Mg4ZnSe5 (R3m) / HSE06 / calculated VBM–CBM gap 2.98 eV
LuCoC (P4_2/mmc) / rev-vdW-DF2 / calculated VBM–CBM gap 0.00 eV
SiC (P-6m2), at 4 GPa / LDA (VWN) / calculated VBM–CBM gap 1.30 eV; vs observed: SiC (α (hexagonal), P63mc) at ambient pressure: band gap 2.9 eV
rhombohedral YOCl / r2SCAN+D3(BJ)-ATM / calculated VBM–CBM gap 4.80 eV
ScGa2 (Cmcm) / LDA / calculated VBM–CBM gap 0.00 eV
PbCl2 (P2_1/m) / HSE06 / calculated VBM–CBM gap 4.32 eV; vs observed: PbCl2 (orthorhombic, Pnma): band gap 4.88 eV (298 K)
In2GaBP4 (Pmm2), on the lattice of In2GaBAs4 / r²SCAN / calculated VBM–CBM gap 0.54 eV
W2ZnSe4 (Fd-3m) / AM05 / calculated VBM–CBM gap 0.00 eV
Y4Ge2N (I4/mmm) / optB86b-vdW / calculated VBM–CBM gap 0.00 eV
Cs3Li3Sb2 (R-3m) / GW (G₀W₀@PBEsol) / calculated VBM–CBM gap 1.92 eV
TiSi2C3 (P3m1) / WC / calculated VBM–CBM gap 1.20 eV
CaYS2 (P4/mmm) / HSE12s / calculated VBM–CBM gap 0.00 eV